First-principles data

At the r²SCAN+rVV10 shifted to the HSE06 gap level, rhombohedral AcNb<sub>6</sub>Cl<sub>18</sub> (space group R-3) shows an ordinary-ray index of refraction at a wavelength of 589 nm of 2.55 and a refractive index at 589 nm for light polarized along c of 2.58.

At the r²SCAN+U shifted to the HSE06 gap level, monoclinic Sr<sub>3</sub>MgCoO<sub>6</sub> (space group C2/c) shows a refractive index n for 589 nm light polarised at 26° to the c axis of 2.15, a n (E ∥ b, λ = 589 nm) of 2.17 and a refractive index for 589 nm light polarised at an angle of 30° to the a-axis of 2.24.

According to r²SCAN shifted to the HSE06 gap, Sr2NpO5 (space group C2/c) has a refractive index n for 589 nm light polarised at 4° to the c axis of 1.89, a n (E ∥ b, λ = 589 nm) of 1.96 and a refractive index nearly perpendicular to (100) at a wavelength of 589 nm of 2.00.

At the r²SCAN+rVV10 shifted to the HSE06 gap level, trigonal GdInI (space group P-3m1) shows an ordinary-ray index of refraction at a wavelength of 589 nm of 2.37 and a refractive index at 589 nm for light polarized along c of 3.47.

At the r²SCAN+rVV10 shifted to the HSE06 gap level, monoclinic AgCuCl<sub>4</sub> (space group C2/c) shows a n<sub>a</sub>(589 nm) of 0.71, a refractive index at 589 nm normal to the ab plane of 1.81 and a n (E ∥ b, λ = 589 nm) of 2.61.

At the r²SCAN shifted to the HSE06 gap level, tetragonal NaYF<sub>4</sub> (space group P4/mmm) shows an ordinary-ray index of refraction at a wavelength of 589 nm of 1.47 and a refractive index at 589 nm for light polarized along c of 1.45.

According to r²SCAN shifted to the HSE06 gap, rhombohedral ordered Sr<sub>2</sub>Ge<sub>0.5</sub>Si<sub>0.5</sub> (space group R-3m) has an ordinary-ray index of refraction at a wavelength of 589 nm of 3.88 and a refractive index at 589 nm for light polarized along c of 3.89.

In the lab, Nb2O5 (B, C2/c) shows a refractive index of 2.64 (at 632.8 nm). At the r²SCAN shifted to the HSE06 gap level, R-Nb2O5 (space group C2/m) shows a n (E ∥ b, λ = 589 nm) of 2.11, a refractive index for 589 nm light polarised at an angle of 11° to the a-axis of 2.12 and a refractive index n for 589 nm light polarised at 12° to the c axis of 2.31.

According to r²SCAN shifted to the HSE06 gap, monoclinic Sc<sub>2</sub>O(TeO<sub>3</sub>)<sub>2</sub> (space group C2/c) has a refractive index nearly perpendicular to (100) at a wavelength of 589 nm of 2.01, a n (E ∥ b, λ = 589 nm) of 2.04 and a refractive index n for 589 nm light polarised at 5° to the c axis of 2.06.

At the r²SCAN shifted to the HSE06 gap level, CdBeO2 (space group I-42d) shows an ordinary-ray index of refraction at a wavelength of 589 nm of 2.06 and a refractive index at 589 nm for light polarized along c of 2.03.

At the r²SCAN+U shifted to the HSE06 gap level, orthorhombic UOCl<sub>2</sub> (space group Pbam) shows a n<sub>a</sub>(589 nm) of 1.98, a n (E ∥ b, λ = 589 nm) of 2.02 and a refractive index at 589 nm for light polarized along c of 2.04.

According to r²SCAN shifted to the HSE06 gap, orthorhombic Mg<sub>2</sub>PN<sub>3</sub> (space group Cmc2<sub>1</sub>) has a n<sub>a</sub>(589 nm) of 2.00, a n (E ∥ b, λ = 589 nm) of 1.98 and a refractive index at 589 nm for light polarized along c of 1.99.

According to r²SCAN+U shifted to the HSE06 gap, tetragonal GaCrRuO<sub>6</sub> (space group P4<sub>2</sub>nm) has an ordinary-ray index of refraction at a wavelength of 589 nm of 4.25 and a refractive index at 589 nm for light polarized along c of 3.54.

According to r²SCAN+rVV10 shifted to the HSE06 gap, rhombohedral K<sub>4</sub>ScPu<sub>3</sub>S<sub>8</sub> (space group R-3m) has an ordinary-ray index of refraction at a wavelength of 589 nm of 2.83 and a refractive index at 589 nm for light polarized along c of 2.21.

According to r²SCAN+rVV10 shifted to the HSE06 gap, monoclinic Rb<sub>2</sub>PmBiS<sub>4</sub> (space group P2/m) has a RI at 589 nm (close to the ab-plane normal) of 2.44, a refractive index for 589 nm light polarised at an angle of 4° to the a-axis of 2.68 and a n (E ∥ b, λ = 589 nm) of 2.70.

At the r²SCAN+rVV10 shifted to the HSE06 gap level, brannerite-type MgV2O6 (space group C2/m) shows a RI at 589 nm (close to the ab-plane normal) of 2.04, a n (E ∥ b, λ = 589 nm) of 2.12 and a refractive index for 589 nm light polarised at an angle of 4° to the a-axis of 2.27.

According to r²SCAN shifted to the HSE06 gap, trigonal Ba<sub>3</sub>CdNb<sub>2</sub>O<sub>9</sub> (space group P-3m1) has an ordinary-ray index of refraction at a wavelength of 589 nm of 2.16 and a refractive index at 589 nm for light polarized along c of 2.14.

At the r²SCAN shifted to the HSE06 gap level, K2PaF7 (space group C2/c) shows a refractive index n for 589 nm light polarised at 6° to the c axis of 1.53, a n (E ∥ b, λ = 589 nm) of 1.57 and a refractive index nearly perpendicular to (100) at a wavelength of 589 nm of 1.57.

At the r²SCAN shifted to the HSE06 gap + spin-orbit coupling level, monoclinic Sr<sub>2</sub>ZnBiN (space group P2<sub>1</sub>/m) shows a refractive index at 589 nm for light polarized along c of 3.62, a n (E ∥ b, λ = 589 nm) of 4.12 and an index of refraction for 589 nm light polarized perpendicular to the bc-plane of 4.09.

At the r²SCAN+rVV10 shifted to the HSE06 gap level, monoclinic C<sub>6</sub>H<sub>14</sub>ClNO<sub>6</sub> (space group P2<sub>1</sub>) shows a refractive index n for 589 nm light polarised at 35° to the c axis of 1.54, a n (E ∥ b, λ = 589 nm) of 1.58 and a refractive index for 589 nm light polarised at an angle of 36° to the a-axis of 1.60.

According to r²SCAN+rVV10 shifted to the HSE06 gap, rhombohedral TlInAl<sub>2</sub>Br<sub>8</sub> (space group R-3) has an ordinary-ray index of refraction at a wavelength of 589 nm of 1.97 and a refractive index at 589 nm for light polarized along c of 1.98.

According to r²SCAN shifted to the HSE06 gap, monoclinic CuZnGe<sub>2</sub>O<sub>6</sub> (space group C2/c) has a refractive index for 589 nm light polarised at an angle of 31° to the a-axis of 1.83, a n (E ∥ b, λ = 589 nm) of 1.85 and a refractive index n for 589 nm light polarised at 46° to the c axis of 1.90.

When Ca3Ti2O7 (Cmc21) is measured, the refractive index is 2.22 (at 589 nm, in the basal plane) and the refractive index is 2.16 (at 589 nm, along c). At the r²SCAN shifted to the HSE06 gap level, tetragonal Ca<sub>3</sub>Ti<sub>2</sub>O<sub>7</sub> (space group I4/mmm) shows an ordinary-ray index of refraction at a wavelength of 589 nm of 2.17 and a refractive index at 589 nm for light polarized along c of 2.21.

At the r²SCAN+rVV10 shifted to the HSE06 gap level, monoclinic CsAcGeS<sub>4</sub> (space group P2<sub>1</sub>/m) shows a refractive index n for 589 nm light polarised at 39° to the c axis of 2.17, a n (E ∥ b, λ = 589 nm) of 2.21 and a refractive index for 589 nm light polarised at an angle of 20° to the a-axis of 2.25.